When Tc on Ga's site in InGaZnO4 [P2/m] (with its cations ordered, in its lowest form at each charge) is calculated with HSE06 (remark: the supercell may bias an open shell's anisotropy; not checked against measurements), the lowest eigenvalue of the elastic dipole tensor in charge state 0 (positive for lattice expansion) is 5.5 eV, the P2 (q = 0), elastic dipole tensor eigenvalue with P1 ≤ P2 ≤ P3 (positive for expansion) is 6.8 eV and the maximum eigenvalue of the elastic dipole tensor Pij for q = 0 (positive = expansive) is 11.6 eV.

We ran LDA on layered hexagonal (held flat) AlN with Er on 25% of the cation sites (stress-free, one quasi-random Al36Er12N48 cell) (remark: not checked against measurements) and found that its unit-cell edge length a is 3.428 Å and its c-axis lattice constant is 4.384 Å.

We ran ωB97M-V//r2SCAN+rVV10 on the reaction Cl* + aniline → NHPh* + HCl on α-cristobalite SiO2(101) with 4.9 Cl per nm² (1.63 nm² cell) (remark: not checked against measurements) and found that its E(adsorbed products) − E(separated reactants) is -0.27 eV, its overall energy change of reaction from isolated reactants to isolated products is 0.02 eV and its ΔE_des (gaseous product) is 0.30 eV.

When a rearranged form of fluorinated wurtzite ZnO(10-10), with F, after adsorbing 4.5 HF per nm² (1.34 nm² cell) is calculated with rev-vdW-DF2//r2SCAN+rVV10 (remark: a rebuilt layer, which a real surface needn't reach), the vacuum level offset between the modified and unmodified surfaces (modified minus unmodified), referenced to the bulk-like region of the slab is -0.51 eV.

We ran r2SCAN+rVV10 on r2SCAN geometries on decohesion between adjacent (110) planes in copper [Fm-3m] (cleaved between atomic layers spaced 1.26 Å apart) (remark: not checked against measurements) and found that its ideal work of separation to form two surfaces relaxed with (1×1) periodicity is 4.26 J/m², its unrelaxed work of separation (both surfaces combined) is 4.38 J/m² and its maximum traction under rigid separation (estimated at the r2SCAN peak-traction opening) is 24.3 GPa.

We ran rev-vdW-DF2//r2SCAN+rVV10 on the reaction Zn* + 2 F* + 2 Hhfac(g) → Zn vacancy + Zn(hfac)2(g) + 2 HF(g) at a top Zn atom (originally bonded to 5 F) on ZnF2(110) (lateral cell area of 1.65 nm²) (remark: r2SCAN+rVV10 missed its lab check on which materials etch; a structure isn't fully relaxed) and found that its overall energy of reaction per atom etched is 2.09 eV.

We ran r2SCAN on bcc Mo bicrystal containing interstitial O at an asymmetric Σ75 boundary, (3 -4 0)∥(2 -11 10), misoriented by 52.2° (MLIP stability rank 73/142 (rank 1 most stable), solute coverage 0.67 atoms/nm²) (remark: not checked against measurements) and found that its segregation energy vs. lowest-energy bulk site in Mo (E_seg < 0: bound) is -1.44 eV.

We ran ωB97X-D3(BJ) on gaseous V(O)H (name: hydridooxovanadium) and found that its zero point energy (ZPE) is 0.194 eV.

We ran rev-vdW-DF2 on one fluorine atom incorporated on the titanium sublattice of Ti5Si3 at 3.8 Å below the Si/Ti-terminated (0001) face (off-site relaxation of F) and found that its F height above the topmost atoms of the clean surface is -4.19 Å, its deviation of the fluorine atom from the regular lattice position is 1.15 Å, its shortest F–Ti distance is 2.10 Å, its shortest F–Si distance is 2.20 Å, its Bader effective charge of F is -0.85 e and its max. host atom displacement is 0.34 Å.

When the gas-phase reaction SiCl3(hmds) → SiCl3 + hmds (hmds: bis(trimethylsilyl)amido) is calculated with ωB97M(2)//PBE0-D3(BJ) (remark: not checked against measurements), the bond dissociation enthalpy (BDE) at 298 K is 480.4 kJ mol⁻¹.

We ran HSE06 on r2SCAN geometries on an O atom (bonded to 4 In; 3.29 Å from the defect) at an O vacancy holding one H (charge -1; as H on metal; the missing O was bonded to 3 In and 1 Ga; nearest metals In at 1.8 Å, In at 2.4 Å, Ga at 2.6 Å, In at 3.5 Å and In at 3.6 Å) in amorphous In-Ga-Zn-O (In:Ga:Zn = 2:1:1) (remark: such values missed their lab check; a learned potential made the glass; it may ionize in a larger cell; metals trap two of the electrons, and in HSE06 such forms are almost never as stable as charge +1; includes a lasting rearrangement of the glass) and found that its oxygen-17 quadrupolar coupling C_Q is 1.66 MHz.

When gaseous Ir(OH)2 (name: dihydroxoiridium) is calculated with r2SCAN-D4//ωB97X-D3(BJ) (remark: not checked against measurements; a ground state's spin is unsure), the IE_v is 9.03 eV, the adiabatic ionization energy is 8.57 eV, the vertical EA is 1.39 eV and the EA (adiabatic) is 1.74 eV.

When the gas-phase dissociative electron attachment e⁻ + In(allyl) → In⁻ + allyl is calculated with r2SCAN-D4//ωB97X-D3(BJ) (remark: not checked against measurements; a structure keeps a stray imaginary mode; an atom's spin-orbit lowering may be too small), the minimum energy thermochemically required for the reaction at 0 K is 1.36 eV.

We ran r2SCAN on the Σ51 (551)[1-10] symmetric tilt grain boundary in fcc Ir and found that its min. Ir-Ir interatomic distance, d_min is 2.40 Å.

When interstitial H near the interface of amorphous HfO2 on amorphous In3GaZn2O8 (3.0 Å into the amorphous In3GaZn2O8 from interface 1, bonded to 1 O at charge +1, bonded to 1 Hf + 1 Zn at charge -1) is calculated with TASK (remark: one site in one model; shallow levels aren't counted), the thermodynamically stable charge state for all Fermi levels in the gap of amorphous In3GaZn2O8 is 1 e.

When the hop of a host Ti atom into an adjacent Ti vacancy in titanium aluminide [P4/mmm] (migration path of 2.81 Å, initial-to-final site vector (1, 0, 0) in crystal coordinates) is calculated with r2SCAN + a wind-force scattering model (remark: this method missed its lab check; the scattering model may not suit this case; rough, as the atom's moment jumps along the path; rough, as its electronic state may switch along the path; not relaxed in its magnetic state; its sign is often wrong in transition metals), the wind effective valence times resistivity, K, with the current parallel to the atomic jump (negative sign for a wind force along the electron flow) is -57 μΩ·cm.